First-principles data

compound  space group  system  method  remark  electronic DOS in a window of about ±0.4 eV centered on the Fermi energy [states/eV per atom]
MnP-type palladium monosilicide  -  Sb-on-Si substitution, substituted fraction x = 1/16  GGA-PBE  -  0.291
MoSnSe<sub>4</sub>  P-6m2  P-on-Se substitution (next to 3 Mo), substituted fraction x = 1/16  GGA-PBE  -  0.340
CdCaLi<sub>4</sub>Ge<sub>2</sub>  R-3m  In-on-Ca substitution, substituted fraction x = 1/4  r²SCAN  -  0.219
Ni<sub>3</sub>V<sub>13</sub>  P4/mmm  neutral Ni monovacancy (site 1 of 3), supercell size: 32 atoms  GGA-PBE  -  1.192
Nb<sub>3</sub>S<sub>4</sub>  P6<sub>3</sub>/m  -  GFN1-xTB (tight binding)  -  0.744
ordered NbW<sub>0.5</sub>Mo<sub>0.5</sub>S<sub>4</sub>  Pmm2  In-on-Nb substitution (site 2 of 2), substituted fraction x = 1/4  LDA  doubtful: the cells may differ in a second way, such as a distortion that only some of them made, so their differences needn't come from the stated change  0.297
TaWSSe3  P3m1  neutral Se interstitial, 24-atom cell  LDA  -  0.156
RuCu2Al3  Pmma  Pb substituting for Al (next to 6 Al, 4 Cu and 4 Ru), 1 in 12  r²SCAN  -  0.325